DFT results

trigonal Y3Ga5SiO14 (P3, #143) by r²SCAN => electron mass m* in the basal (ab) plane 0.41 m₀, electron m* (∥ c) 0.40 m₀
trigonal Rb3Lu(BO3)2 (P-3m1, #164) by r²SCAN => occupation n_2p per B atom 1.1, barycentre of the filled part of the B 2p band referenced to the valence band edge Ev -4.23 eV, occupation n_2p per O atom 5.0, barycentre of the filled part of the O 2p band referenced to the valence band edge Ev -2.58 eV
orthorhombic TiIrGe (Pnma, #62) by r²SCAN => modulus of rigidity 81.8 GPa, elastic modulus (E) 217 GPa, ν 0.32, mass per unit volume 11.4 g cm⁻³, inverse volume compressibility 202 GPa, elastic anisotropy (universal index) 0.13
tetragonal Mg3Rh4Al (P4/mmm, #123) by r²SCAN => resistivity–mean free path product along the worst axis 15.2 ×10⁻¹⁶ Ω m²